Simulation summary

With HSE06+D3(BJ), we obtain for In4BiSb3S4 in P1, No. 1 a m_e* of 0.17 m₀.
Calculations on Rb2YScS4 in P-3m1, No. 164 with LDA (VWN) yield a m_e* of 0.73 m₀.
With PBEsol+D3(BJ), we obtain for Ca3S2Te in P-3m1, No. 164 a m_e* of 0.36 m₀.
Calculations on Al2CS in P-4m2, No. 115 with SCAN yield a m_e* of 0.27 m₀.
Calculations on Sc2InAlN4 in P2/m, No. 10 with PBEsol yield a m_e* of 0.49 m₀.
With EV93, we obtain for MgPb2ZnSe4 in P-42m a m_e* of 0.32 m₀.
Calculations on GaAlB2N4 in Pm, No. 6 with PBEsol yield a m_e* of 0.79 m₀.
Calculations on Cd3ZnSeTe3 in Cm, No. 8 with PBEsol yield a m_e* of 0.05 m₀.